First-principles data

According to r2SCAN+rVV10, Na₂PbHgBr₆ (No. 146) has a splitting of the top two valence bands of 0.55 eV. At the r2SCAN meta-GGA level, Y₈CuSe₇ (No. 225) shows a ⟨V_Bader⟩(Y) of 16.3 Å^3, a ⟨V_Bader⟩(Cu) of 31.0 Å^3 and a ⟨V_Bader⟩(Se) of 32.0 Å^3.